HSE06 hybrid DFT predicts that In-site Er in ordered In0.5Al0.5P in P-4m2, no. 115 has a sole stable charge state of 0.00 e. DD-r2SCAN gives a Sb–As defect pair (Sb(Si)–As(Si)) in silicon (total magnetic moment 1 μB for q = +1 and 0 μB for q = 0) (remark: it has rearranged away from the named sites; the pair isn't bound at some charges; such values missed their lab check) a lattice relaxation energy in charge state +1, starting from the relaxed structure of charge state 0 of 0.70 eV. RPBE//rev-vdW-DF2 predicts that CHCCHCHO* + O* → CHCCHCO* + OH* on Rh(100) (remark: not checked against measurements) has a reaction energy at infinite separation of the adsorbed species of -0.27 eV. DD-r2SCAN gives S on O's site next to Zr on Si's site in α-quartz SiO2 in P3221 (net spin 0 μB at charge +2 and 1 μB at charge +1, in a metastable form at charge +1) (remark: it has rearranged away from the named sites) a double donor level (+/2+) above E_v of 3.01 eV and a double donor level (+/2+) below E_c of 7.57 eV.